Crystal	Symmetry	Functional	Result	expt.
Na2S2O8	P-1	DFT (r2SCAN)	mass per unit volume 2.58 g/cm^3; ΔE vs. competing phases 74 meV/atom; atomization energy per atom 4.10 eV atom⁻¹	density 2.4 g/cm³ (298 K)
TiCl₃ (titanium trichloride)	C2/m, No. 12	r²SCAN+U+rVV10	mass per unit volume 2.66 g/cm^3	TiCl3 (hexagonal): density 2.64 g/cm³ (298 K)